First-principles data

Calculations on Ba₂As₅P (Cm, No. 8) with HSE06 yield an incompressibility of 39 GPa.
Calculations on the copper nickel vanadium oxide CuNiV₂O₇ (Cc, No. 9) with r2SCAN yield an incompressibility of 94 GPa.
With PET-OMAD-S (machine-learned potential), we obtain for SnGe₄S₂Te₃ (R3m, No. 160) an incompressibility of 40 GPa.
With PET-OMat-S (machine-learned potential), we obtain for the indium mercury selenide In₄HgSe₃ (Pmn2₁, No. 31) an incompressibility of 25 GPa.
With PBEsol, we obtain for Ca₃Bi₃As₂PSe₃ (Cm, No. 8) an incompressibility of 57 GPa.
Calculations on Cr₂Mn₃Al intermetallic (P4/mmm, No. 123) with PBEsol yield an incompressibility of 252 GPa.
With HSE06, we obtain for the yttrium scandium bismuth telluride Y₂Sc₂BiTe₃ (Cmmm, No. 65) an incompressibility of 65 GPa.
Calculations on LaGa (Cmcm) with PBEsol yield an incompressibility of 61 GPa.
With MACE-MPA-0 (machine-learned potential), we obtain for RbTl3La2In2O8 (C2/m) an incompressibility of 77 GPa.
Calculations on TaTiNi₁₀ intermetallic (C2/m, No. 12) with r2SCAN yield an incompressibility of 225 GPa.
Calculations on Ni₃Cu₂Al intermetallic (P3̄m1, No. 164) with PET-OMat-S (machine-learned potential) yield an incompressibility of 168 GPa.
Calculations on the indium aluminum phosphide InAl₃P₄ (Pmm2, No. 25) with PET-OMat-S (machine-learned potential) yield an incompressibility of 76 GPa.
Calculations on Co₇Pd₄Ni₃ intermetallic (P3m1, No. 156) with EAM (force field) yield an incompressibility of 166 GPa.
With r2SCAN, we obtain for the rubidium potassium zirconium chloride RbKZrCl₆ (I4̄, No. 82) an incompressibility of 13 GPa.
Calculations on Zn2ZrTi2SnO10 (Cm) with PBEsol yield an incompressibility of 165 GPa.
Calculations on the zirconium titanium cobalt sulfide Zr₃Ti₃CoS₂ (P6̄2m, No. 189) with r2SCAN yield an incompressibility of 149 GPa.
Calculations on the lutetium scandium tantalum oxide LuScTa₂O₈ (P2, No. 3) with r2SCAN yield an incompressibility of 171 GPa.
With PET-MAD-S 1.6 (machine-learned potential), we obtain for Sc₄CuAu₃Ga₄ intermetallic (Pm, No. 6) an incompressibility of 96 GPa.
With MACE-MPA-0 (machine-learned potential), we obtain for MnCoFe₃Ni₃ intermetallic (I4mm, No. 107) an incompressibility of 149 GPa.
With PET-MAD-S 1.6 (machine-learned potential), we obtain for Sr₄LiAg₃Te₄F₄ (I4̄2m, No. 121) an incompressibility of 49 GPa.
Calculations on the calcium mercury oxide CaHgO₂ (P6₃/mmc, No. 194) with MACE-MPA-0 (machine-learned potential) yield an incompressibility of 65 GPa.
With MACE-MPA-0 (machine-learned potential), we obtain for Fe₈Si₇Ge (R3, No. 146) an incompressibility of 178 GPa.
Calculations on the barium strontium oxide Ba₂SrO₃ (Immm, No. 71) with MACE-MPA-0 (machine-learned potential) yield an incompressibility of 69 GPa.
With PET-MAD-S 1.6 (machine-learned potential), we obtain for Hf₂TiMo₉ intermetallic (Immm, No. 71) an incompressibility of 181 GPa.
With HSE06+D3(BJ), we obtain for AlGaTe2 (Cm) an incompressibility of 32 GPa.
With rigid-ion Morse (force field), we obtain for BaSrZn2O4 (Amm2) an incompressibility of 91 GPa.
Calculations on Ag₂Hg₆BiSbO₁₂ (R3̄, No. 148) with PBEsol yield an incompressibility of 54 GPa.
With HSE12, we obtain for LaAuAgGe2 (I-4m2) an incompressibility of 95 GPa.
Calculations on the indium aluminum boride InAl₂B (C2/m, No. 12) with r2SCAN yield an incompressibility of 65 GPa.
With r2SCAN, we obtain for RhAl₂ intermetallic (Fm3̄m, No. 225) an incompressibility of 136 GPa.
With SevenNet-l3i5+D3(BJ) (machine-learned potential), we obtain for Ti2CoIrAs2 (P-4m2) an incompressibility of 140 GPa.
Calculations on the lanthanum rhodium zinc germanide La₃RhZn₃Ge₂ (P6̄2m, No. 189) with PET-MAD-S 1.6 (machine-learned potential) yield an incompressibility of 67 GPa.